PBEsol run on cubic AlNiWRu in F-43m, on the lattice of RuCoNiAl finished: magnetic moment per atom = 0.00 μ_B/atom
vdW-DF-cx run on hexagonal GaInSe2 in P-6m2 finished: atomic volume = 27.2 Å³/atom
PBEsol run on orthorhombic SnSi2Ge3 in Imm2, -3% uniaxial strain along [010], other dimensions held finished: E_strain = 10.08 meV/atom, uniaxial normal stress (compression negative) = -4.594 GPa
rigid-ion Morse (force field) run on tetragonal TiZrBa2O6 in P4/mmm, -3% uniaxial strain along [110], other dimensions held finished: E_strain = 12.15 meV/atom, uniaxial normal stress (compression negative) = -10.01 GPa